compound, space group, system, functional, remark, result
orthorhombic Al5InP2As3Sb, Pmm2, -, GGA-PBEsol, doubtful, static dielectric constant 12.4
rhombohedral Te4O9, R-3, "As_Te defect (6-fold site), 1 in every 8 substituted", CAM-B3LYP, doubtful, net spin moment of the cell 0.250 μB; largest spin moment on one atom 0.021 μB